tetragonal Ge1 O2 Zn1 (P4/nmm) was studied in DFT-LDA, where its volume equals 12.7 Å³ per atom.
Within DFT (PBEsol), monoclinic Au2 La3 Li1 O6 (C2/m) (remark: doubtful) is found to have a mean electron effective mass of 2.96 electron masses.
tetragonal Fe5 Ni3 Pt2 (P4/mmm) (+1% biaxial strain in the (001) plane) was studied in DFT (PBEsol), where its volume equals 12.0 Å³ per atom.
Within DFT (PBE), monoclinic Li2 Mn3 Nb1 O8 (C2/m) is found to have a volume of 11.1 Å³ per atom.
cubic ordered Si0.875Ge0.125 (P-43m) (+2.4% biaxial strain in the (001) plane, other dimensions held) was studied in HSE06@PBE, where its calculated smallest direct gap equals 0.900 eV.
Experiment gives MgTe (zincblende, F-43m) a band gap of 3.4 eV (direct, low temperature). MgTe (Fm-3m) was studied in HSE06@PBE, where its calculated smallest direct gap equals 2.945 eV.
Within RPBE, a 2D sheet of Br1 Hg2 P1 (remark: without LO-TO splitting) is found to have a highest zone-center phonon frequency of 274 cm⁻¹.
Within PET-OMAD-S (machine-learned potential), cubic Mo1 Ta1 V4 (F-43m) is found to have a bulk modulus of 194 GPa.
SrBa2F6 (P-3m1) (+1.12% shear strain between [0001] and [11-20]) was studied in optB88-vdW (remark: doubtful: it includes the strain energy of another functional's geometry), where its energy relative to the unstrained cell equals 0.211 meV/atom.
Within PET-MAD-S 1.6 (machine-learned potential), Pb2SSe (Imma) is found to have a formation energy of -0.69 eV per atom.
orthorhombic F14 Ge1 Si1 Tl6 (Cmmm) (+2.4% biaxial strain in the (100) plane, other dimensions held) was studied in DFT (PBEsol), where its mean electron effective mass equals 0.49 electron masses.
Within PET-OMat-S (machine-learned potential), tetragonal Al2 Ge1 Na2 Si1 (P4mm) is found to have an elastic constant C44 of 22.65 GPa.
orthorhombic Li1 Na5 S6 (Amm2) (at 1 GPa) was studied in DFT (PBE), where its volume equals 21.2 Å³ per atom.
monoclinic ordered Ge0.25Si0.75 (P2/m) (+2.4% biaxial strain in the (001) plane) was studied in DFT (PBEsol), where its volume equals 21.5 Å³ per atom.
Within DFT-LDA, In2Ga3As3P2 (R3m) is found to have a hole mass (harmonic mean over directions) of 0.082 m_e.
Co4HfZrSi4 (C2/m) (+2% uniaxial strain along [100]) was studied in DFT (PBEsol), where its density of states within about 0.2 eV of the Fermi level equals 0.505 states/eV per atom, its energy relative to the unstrained cell equals 4.510 meV/atom and its uniaxial stress, positive in tension equals 5.607 GPa.
Within r2SCAN+D3(BJ), rhombohedral ordered InSe0.75S0.25 (R3m) (at 4 GPa) is found to have a calculated band gap of 0.88 eV.
tetragonal Nb1 O6 Sr2 Ti1 (P4/mmm) was studied in DFT (PBEsol), where its bulk modulus equals 186 GPa.
Ga5AlAs6 (Cm) was studied in DFT (PBE), where its mean distance from the As site to its 4 nearest neighbours equals 2.489 Å.
Within DFT (PBE), tetragonal Co1 Ni1 Si4 (P4/mmm) (+2% biaxial strain in the (001) plane) is found to have a density of states within about 0.2 eV of the Fermi level of 0.175 states/eV per atom.
orthorhombic Mn1 Ni1 Pt1 Ru1 (Pmmm) was studied in SevenNet-0 (machine-learned potential), where its shear modulus (Hill average) equals 64.63 GPa, its Young's modulus (Hill average) equals 174.8 GPa, its Poisson's ratio (Hill average) equals 0.353, its longitudinal speed of sound in a polycrystal equals 4.691 km/s, its transverse speed of sound in a polycrystal equals 2.238 km/s and its elastic Debye temperature equals 317.2 K.
Within DFT (PBEsol), HfRuMoN3 (I4mm) (at 4 GPa) is found to have a lattice constant a of 3.107 Å, a lattice constant c of 13.00 Å, a density of 11.05 g/cm³, a mean distance to the nearest neighbour of 2.029 Å, a shortest distance from Mo to its first shell of neighbours of 1.929 Å and a longest distance from Mo to its first shell of neighbours of 1.929 Å.
orthorhombic Ag1 Ir1 W2 (Pmm2) (at 12 GPa) was studied in DFT (PBE), where its calculated band gap equals 0.00 eV.
Within PBE+U, tetragonal Cs1 F6 K2 Mn1 (I4/mmm) is found to have a volume of 21.1 Å³ per atom.
Within revPBE, a sheet of NbWS2Se2 (-1.6% biaxial strain in its plane) is found to have a calculated band gap of 0.00 eV.
Within PW91, monoclinic Co1 Ir1 Si2 (P21) (-0.5% biaxial strain in the (001) plane) is found to have a calculated band gap of 0.00 eV.
rhombohedral I1 Mg2 Sb1 (R3m) was studied in PBE+D3(BJ), where its bulk modulus equals 23 GPa.
Within rev-vdW-DF2, hexagonal I1 Nb1 Sb1 (P-6m2) is found to have a volume of 25.5 Å³ per atom.
Within PET-OMat-S (machine-learned potential), rhombohedral C5 Hf2 Ti4 (R-3m) is found to have a volume of 12.7 Å³ per atom.
monoclinic S1 Se1 Sn1 (P2/m) (+2% uniaxial strain along [001]) was studied in r2SCAN+D3(BJ)-ATM, where its volume equals 25.2 Å³ per atom.
Within DFT (PBE), tetragonal Au1 Pb4 Rh1 (I422) (-1% biaxial strain in the (001) plane) is found to have a volume of 24.5 Å³ per atom.
Within r2SCAN meta-GGA, rhombohedral Al1 Ga2 In1 Se6 (R3) (remark: doubtful: it includes the strain energy of another functional's geometry) is found to have a formation energy of -0.62 eV per atom.